With r²SCAN, we obtain for tetragonal La2SnTe3 (lanthanum tin telluride) in #115 a formation energy from the elements of -1.51 eV atom⁻¹.
Calculations on monoclinic Li3AlMo2O6 (lithium aluminum molybdenum oxide) in #12 with r²SCAN+U yield a D_calc of 4.95 g/cm³.